V₃S₂ in I4/mmm / DFT-HSE06 / density of states within about 0.2 eV of the Fermi level: 0.536 states/eV per atom
Ti₄PdAg in Cmmm / DFT-r2SCAN (remark: without LO-TO splitting) / highest zone-center phonon: 308 cm⁻¹
NbVAu₂ in P4/mmm, +1.5% (110) biaxial strain / optPBE-vdW / volume: 17 Å³ per atom
CaLa₂AgAl₃Ge₂ in Amm2 / rev-vdW-DF2 / density of states within about 0.2 eV of the Fermi level: 0.457 states/eV per atom
LaZnSi in I4₁md / DFT-r2SCAN / phonon-limited resistivity at 300 K: 158 μΩ cm
ScCa₂BiO₆ in R3 / DFT-HSE06 / computed band gap: 3.9 eV
ordered Mg₀.₅Cd₀.₂₅Zn₀.₂₅Se in P4̄m2 / DFT-r2SCAN / static dielectric constant: 8
InCuSn in F4̄3m / DFT-r2SCAN / electron-phonon coupling constant λ: 0.415 / electrons' mean free path at 300 K: 13.52 nm